| crystal | space group | system | theory | remark | result |
|---|---|---|---|---|---|
| GaNiEr3S7 | P63, #173 | (10-10)-oriented surface | HSE06, as a correction to r2SCAN+rVV10 | 4f levels left out | HSE06 ionization potential 6.37 eV; EA (HSE06, most stable surface) 3.59 eV |
| orthorhombic ZrSrO3 | Pnma, #62 | (010)-oriented surface | HSE06, as a correction to r2SCAN+rVV10 | from the mean of two faces 1.6 eV apart; about 1.6 eV more on a face of like energy | HSE06 ionization potential 5.85 eV; electron affinity (EA) from the HSE06 hybrid functional 0.51 eV |
| InTeS | P21/c | (110) surface | HSE06, as a correction to r2SCAN+rVV10 | - | HSE06 ionization potential 5.26 eV; electron affinity (EA) from the HSE06 hybrid functional 4.77 eV |
| GeSeS | P21/c, #14 | (100)-oriented surface | HSE06, as a correction to r2SCAN+rVV10 | - | HSE06 ionization potential 6.40 eV; EA (HSE06, most stable surface) 3.89 eV |
| spinel Ni2GeO4 | - | (100)-oriented surface, atoms: as cut | HSE06, as a correction to r2SCAN+U+rVV10 | - | HSE06 ionization potential 7.47 eV; electron affinity (EA) from the HSE06 hybrid functional 3.53 eV |
| GeAs2Se4 | R-3m | (0001) surface | HSE06, as a correction to r2SCAN+rVV10 | - | HSE06 ionization potential 4.99 eV; EA (HSE06, most stable surface) 4.27 eV |
| wolframite-type WMnO4 | - | (010)-oriented surface | HSE06, as a correction to r2SCAN+rVV10 | - | HSE06 ionization potential 6.26 eV; EA (HSE06, most stable surface) 3.20 eV |
| ZnBaTe2O7 | Ama2, #40 | (010)-oriented surface | HSE06, as a correction to r2SCAN+rVV10 | - | HSE06 ionization potential 5.82 eV; EA (HSE06, most stable surface) 2.03 eV |
| NaLi2AsO4 | Pmn21 | (010) surface | HSE06, as a correction to r2SCAN+rVV10 | - | HSE06 ionization potential 7.61 eV; electron affinity (EA) from the HSE06 hybrid functional 1.42 eV |
| HgAg2SiTe4 | I-4, #82 | (102)-oriented surface | HSE06, as a correction to r2SCAN+rVV10 | a learned potential puts a cut that couldn't be used 0.07 J/m² lower | HSE06 ionization potential 5.51 eV; EA (HSE06, most stable surface) 4.35 eV |
| Ga2MgSiN4 | Pmn21, #31 | (110)-oriented surface, against: InP | HSE06, as a correction to r2SCAN+rVV10 | about 0.6 eV more on a face of like energy | HSE06 ionization potential 5.98 eV; electron affinity (EA) from the HSE06 hybrid functional 1.68 eV |
| Ga2CuAsTe2 | I-4m2, #119 | (100)-oriented surface, against: water | HSE06, as a correction to r2SCAN+rVV10 | - | HSE06 ionization potential 4.85 eV; electron affinity (EA) from the HSE06 hybrid functional 3.75 eV |
| Bi2WO10Te2 | C2/c, #15 | (100)-oriented surface | HSE06, as a correction to r2SCAN+rVV10 | - | HSE06 ionization potential 6.34 eV; EA (HSE06, most stable surface) 2.37 eV |
| ThGeO4 | I41/amd | (100) surface, atoms: as cut, against: GaAs | HSE06, as a correction to r2SCAN | - | HSE06 ionization potential 8.68 eV; electron affinity (EA) from the HSE06 hybrid functional 2.84 eV |
| AlSiP3 | Pnma | (001) surface | HSE06, as a correction to r2SCAN+rVV10 | - | HSE06 ionization potential 5.35 eV; EA (HSE06, most stable surface) 4.50 eV |
| As2S3 | P-1, #2 | (001)-oriented surface | HSE06, as a correction to r2SCAN+rVV10 | - | HSE06 ionization potential 5.84 eV; EA (HSE06, most stable surface) 3.35 eV |